Simulation summary

Formula  Symmetry  System  Theory  Result
cubic MoNiCuAl  F-43m, No. 216  -  HLE17  density of states within about 0.2 eV of the Fermi level 0.547 states/eV per atom; mean Fermi velocity 2.009 10⁵ m/s; spin polarisation near the Fermi level 52.68 %; largest spin moment on one atom 1.612 μB
hcp Ag  P6_3/mmc, No. 194  -1% biaxial strain in the (11-20) plane  hybrid DFT (HSE06)  density of states within about 0.2 eV of the Fermi level 0.245 states/eV per atom; mean Fermi velocity 14.68 10⁵ m/s; energy relative to the unstrained cell 0.954 meV/atom; mean in-plane stress, positive in tension -1.218 GPa
MgY2N  P63/mmc  -  rev-vdW-DF2  density of states within about 0.2 eV of the Fermi level 1.052 states/eV per atom
trigonal YLaAl2Si2  P-3m1, No. 164  on the lattice of CaLaAl2Si2  DFT (r2SCAN)  density of states within about 0.2 eV of the Fermi level 0.276 states/eV per atom; Drude plasma energy (mean over directions) 3.006 eV; Drude plasma energy (along c) 2.553 eV; resistivity times mean free path, ρλ (mean over directions) 31.12 10⁻¹⁶ Ω m²; resistivity times mean free path, ρλ (in the basal plane) 28.09 10⁻¹⁶ Ω m²; resistivity times mean free path, ρλ (along c) 39.67 10⁻¹⁶ Ω m²